Computed values

scalar-relativistic CCSD(T) gives a free pair of neutral potassium and tin atoms (lowest electronic state found, relative to the separate atoms) (remark: not checked against measurements) an interaction energy (0.3 Å apart) of 6554.6 eV, an interaction energy (0.35 Å apart) of 4422.0 eV, an interaction energy (0.4 Å apart) of 3108.0 eV, an interaction energy (0.45 Å apart) of 2259.9 eV, an interaction energy (0.5 Å apart) of 1691.8 eV and an interaction energy (0.6 Å apart) of 995.3 eV.